crystal & symmetry & case & functional & remark & result \\
\hline
TaWS3Se & No. 156 & (0001) biaxial strain, ε = -0.5% & LAK & - & D(E) averaged from about 0.2 eV below to about 0.2 eV above EF 0.383 states/eV per atom \\
ScTaBi2Cl2 & No. 10 & at 4 GPa & r²SCAN+SOC & - & D(E) averaged from about 0.2 eV below to about 0.2 eV above EF 0.496 states/eV per atom \\
Ti & No. 139 & - & DFT (PBE) & - & D(E) averaged from about 0.2 eV below to about 0.2 eV above EF 2.030 states/eV per atom; average Fermi velocity 3.036 10⁵ m/s \\
TiMoSe4 & P-6m2 & +2% uniaxial strain along [0001], other dimensions held & GFN1-xTB (tight binding) & doubtful: it relaxed to a cell whose proportions differ from the given one's by over 8% & D(E) averaged from about 0.2 eV below to about 0.2 eV above EF 0.253 states/eV per atom; E(ε) − E(0) 1.332 meV atom⁻¹; σ_uniaxial (tensile > 0) 1.308 GPa \\